| formula | case | functional | remark | charge state with minimum formation energy at the GaAs VBM [e] | stable defect charge state at E_F = E_C of GaAs [e] |
|---|---|---|---|---|---|
| As-vacancy defect close to the Al2O3-on-GaAs(001) interface (GaAs termination: Ga) | 1.7 Å into the GaAs from interface 1, the upper cation-terminated (001) face of GaAs against Al2O3 | r2SCAN | one site in one model; shallow levels aren't counted; the defect moves or rebonds away from this site; includes a wider rearrangement of the stack; a lower state of another sort isn't counted | 1 | -3 |